Computed values

| Crystal | Symmetry | Theory | Remark | Energy of mixing ΔE_mix (reference states: AgIn2 and AgSn2, both in space group I4/mcm) [meV atom⁻¹] |
|---|---|---|---|---|
| AgInSn | Ima2 | TPSS | doubtful: it includes the strain energy of another functional's geometry | -3.796 |